Computed values

With r2SCAN meta-GGA, we obtain for CoGa$_3$Ir$_2$ [P4/mmm, #123] an unsigned on-site spin magnetic moment (Co, w/ SOC) of 1.06 μ_B.
Calculations on Cs$_5$GeP$_3$ [Pnma, #62] with r2SCAN+rVV10 yield an elastic stiffness C11 of 37.1 GPa, an elastic stiffness C12 of 16.4 GPa, an elastic stiffness C13 of 8.5 GPa, an elastic stiffness C22 of 31.7 GPa, an elastic stiffness C23 of 13.0 GPa and an elastic stiffness C33 of 26.9 GPa.
With r2SCAN meta-GGA, we obtain for AlGa$_2$V$_6$ [P-1, #2] an average Bader volume of V of 12.7 Å3, an average Bader volume of Ga of 16.3 Å3 and an average Bader volume of Al of 14.2 Å3.
With r2SCAN shifted to the HSE06 gap + SOC, we obtain for K₂LiAlBi₂ [Ibam] a static refractive index n(0) of 3.13, an optical dielectric constant of 9.82, a refractive index at a wavelength of 589 nm of 3.41, a long-wavelength birefringence of 0.318, a birefringence value (Δn) at λ = 589 nm of 0.418 and a threshold energy for direct absorption of 1 per micrometer of 0.93 eV.